LDA gives LuTi2AlGa3 (space group No. 42) (remark: doubtful: it includes the strain energy of another functional's geometry) an energy of mixing from LuTi2Ga4 and LuTi2Al4 in the I4/mmm structure of -3.906 meV/atom.